Computed values

AlIn5As6 (Cm), under uniaxial strain of +1.5% in the [100] direction
functional: PET-OMat-S (machine-learned potential)
mean atomic volume: 28.8 Å³/atom

L12 NiAu3 (Pm-3m), +1.5% uniaxial strain along [110]
functional: PBEsol
remark: doubtful
density of states within about 0.2 eV of the Fermi energy: 0.638 states/eV per atom
avg. Fermi velocity vF: 4.916 10⁵ m/s

Mo2W2BP (P21), under uniaxial strain of +0.5% in the [100] direction
functional: optB86b-vdW
density of states within about 0.4 eV of the Fermi energy: 0.552 states/eV per atom

Cu4Al3GaO8 (P-3m1)
functional: PBEsol
effective mass of electrons: 0.71 m_e

LaAgO3 (Pm-3m)
functional: rSCAN
density of states within about 0.2 eV of the Fermi energy: 0.169 states/eV per atom

1T-TiTe2 (P-3m1)
functional: PET-OMAD-S (machine-learned potential)
remark: doubtful: it includes the strain energy of another functional's geometry
enthalpy of formation: -0.72 eV/atom
experimental value: formation enthalpy = -50.9 kcal/mol

α-moly disilicide, under 16 GPa
functional: PBE
computed band gap: 0.00 eV

rutile-type calcium dibromide, under 3 GPa
functional: r2SCAN
cell parameter a: 6.616 angstrom
cell parameter along the c axis: 4.257 angstrom
mass per unit volume: 3.563 g cm⁻³
average nearest-neighbor distance: 2.809 angstrom
d_min(Ca–first shell): 2.809 angstrom
d_max from Ca to its first coordination shell: 2.832 angstrom
experimental value: CaBr2 (Pnnm) at ambient pressure: density = 3.353 g/cm³ (given as specific gravity)

ZrTa2Si6 (C222)
functional: optB86b-vdW
computed band gap: 0.00 eV

ordered Hf0.25Zr0.75O2 (Pmmm)
functional: PBE
mean atomic volume: 11.1 Å³/atom

MoW2NbSe8 (Pmm2), ε_biax = +0.75% in the (010) plane
functional: PBE+D3(BJ)
strain energy: 1.438 meV per atom
average in-plane normal stress (+ tensile, − compressive): 1.608 GPa

GeSi3C3Sn (Cm), under uniaxial strain of +1% in the [100] direction
functional: PET-MAD-S 1.6+D3(BJ) (machine-learned potential)
mean atomic volume: 13.7 Å³/atom